| Crystal | Space group | Method | Result |
|---|---|---|---|
| Ta$_{3}$Mo$_{13}$ | #38 | r²SCAN | color coordinate L* 82; CIE a* 0.00; yellowness (b*) 0.00; CIELAB chroma C* 1 |
| LiSrSeI | R-3m | r2SCAN + SOC | VB spin splitting 0.00 meV; linear-in-k valence-band spin-splitting parameter 0.00 eV Å; spin splitting of the conduction band 0.00 meV; conduction-band spin-splitting coefficient α 0.00 eV Å |
| Li2Pb(OH)6 | P21/c | r²SCAN | H 1s PDOS per atom integrated over occupied states 0.3; occupied H 1s band center relative to the valence band maximum -4.70 eV |
| TiCuAu2 | Pmmm | r²SCAN | magnitude of C$_{Q}$(Cu) 4.37 MHz; highest ν$_{NQR}$(Cu) 2.26 MHz |
| ScZrTi2Bi2 | I4mm | r²SCAN | mean Bader charge on scandium atoms 1.40 e; mean Bader charge on zirconium atoms 1.06 e; mean Bader charge on titanium atoms 0.63 e; mean Bader charge on bismuth atoms -1.86 e |
| Sc4Bi2O | I4/mmm | r²SCAN | partial DOS of Sc 3d states at E$_{F}$ per eV and Sc atom 0.80; partial DOS of Bi 6s states at E$_{F}$ per eV and Bi atom 0.003; partial DOS of Bi 6p states at E$_{F}$ per eV and Bi atom 0.040; partial DOS of O 2p states at E$_{F}$ per eV and O atom 0.036 |
| TiP-type ZrAs | - | r²SCAN | reflectance at 450 nm 38 %; reflectance at 550 nm 45 %; reflectance at 633 nm 53 %; reflectance at 650 nm 54 % |
| EuHg | #221 | r²SCAN | partial DOS of Eu 5d states at E$_{F}$ per eV and Eu atom 0.58; partial DOS of Eu 4f states at E$_{F}$ per eV and Eu atom 0.42; partial DOS of Hg 5d states at E$_{F}$ per eV and Hg atom 0.015 |
| Bi$_{2}$ZnO$_{5}$ | #61 | r2SCAN shifted to the HSE06 gap | refractive index in the long-wavelength limit 2.40; electronic dielectric constant 5.77; real part of the complex refractive index at 589 nm 2.73; long-wavelength birefringence 0.053; Δn(589 nm) 0.158; threshold energy for direct absorption of 1 per micrometer 1.83 eV |
| VCr$_{2}$ | #139 | r²SCAN | plasma frequency ω$_{p}$ 5.15 eV; r.m.s. Fermi speed 4.49 ×10⁵ m/s; product of electrical resistivity ρ and carrier mean free path λ 8.87 ×10⁻¹⁶ Ω m²; minimum unscreened plasma frequency 4.38 eV; maximum Drude plasma frequency 5.49 eV; ρλ along the most favorable axis 7.58 ×10⁻¹⁶ Ω m² |
| NaZnO | #12 | HSE | calculated E$_{g}$^dir 1.59 eV; bandgap calculated with spin–orbit coupling (SOC) 1.59 eV |
| MgPdTe | #216 | HSE | calculated E$_{g}$ 0.0 eV |